Computed values

[r2SCAN+rVV10//rev-vdW-DF2] NH2 adsorbed on Ru(0001) precovered with 2.9 tmm per nm², 1.02 nm² cell, tmm: trimethylenemethane (remark: the same calculation in rev-vdW-DF2 missed its lab check on clean surfaces): formation energy (against NH3(g) and H2(g)) = -0.33 eV, change in adsorption energy from the clean surface (positive if weaker) = 0.48 eV
[r2SCAN+rVV10//rev-vdW-DF2] Rh(CH2CHCCH2)Cp adsorbed on Rh(211) (remark: the same calculation in rev-vdW-DF2 missed its lab check; the slab's lower magnetic state isn't used): formation energy (against Rh(s), CH4(g) and H2(g)) = 7.57 eV
[RPBE//rev-vdW-DF2] CH2CCHCCH2* on Mo(111) (remark: the same calculation in rev-vdW-DF2 missed its lab check): formation energy (against CH4(g) and H2(g)) = 5.62 eV
[HSE06] O interstitial defect in a low-density amorphous InGaZnO4 network (5.24 g cm⁻³), peroxide site, distances for charge 0: r(In–O_a) = 2.18, 2.21 Å, r(Ga–O_b) = 1.96 Å, r(In–O_b) = 2.22 Å, E_C − E_F = 0, ref. ½O2 (remark: a learned potential made the glass; not checked against measurements, and a related check on crystals missed; one site in one model): formation energy (charge 0) = 0.68 eV, formation energy (charge -2) = -1.99 eV
[optB88-vdW//rev-vdW-DF2] CCHCC(C)O* on Ir(211) (remark: the same calculation in rev-vdW-DF2 missed its lab check): formation energy (against CH4(g), H2O(g) and H2(g)) = 6.36 eV
[DD-PBE0] interstitial Cl in non-crystalline In-Ga oxide of metal ratio In:Ga = 1:1, site mean, E_F set to the CBM, μ = ½E(Cl2) (remark: a learned potential made the glass; not checked against measurements): formation energy (charge -1) = -0.79 eV